First-principles data

formula  case  method  remark  shortest Co–Si bond length [Å]  largest bond length d(Co–Si) [Å]  cobalt–carbon bond distance to the adsorbate [Å]
adsorbate-free (111) surface of CoSi2 with Si/Co/Si as its top three atomic layers  surface Co atom (bonded to 7 Si, and to C of the adsorbate; 0.4 Å below the adsorbate-free surface's top heavy atom) beside intact adsorbed CF2, adsorption density 0.91 nm⁻²  r2SCAN+rVV10  at best metastable, as a reacted form is lower  2.26  2.47  1.97